formula	symmetry	system	theory	remark	defect–defect interaction energy (negative if attractive) [eV]
Ni7SiAl8	I4/mmm	close pair	DFT-HSE06	doubtful: it includes the strain energy of another functional's geometry	0.074